DFT results

At the hybrid DFT (HSE06) level, a vacancy of O in MgO (Fm-3m) (net spin 1 μB at charge +1 and 0 μB at charge 0) (remark: such energies were too low in their lab check) shows a vertical emission energy for radiative electron capture at charge state +1 of 1.56 eV, an E_opt (vertical), electron photoionization to the conduction band from charge 0 of 3.99 eV, a vertical optical emission energy, defect to valence band, charge 0 before capture of 2.55 eV and a vertical excitation energy from the VBM to the defect level, initial charge state +1 of 4.98 eV.
According to DFT (r2SCAN), Ir self-diffusion along the Σ11 (113)[1-10] symmetric tilt grain boundary in fcc Ir (remark: this method missed its lab check) has a V_Ir formation energy of 1.45 eV and an Ir self-interstitial formation energy of 6.05 eV.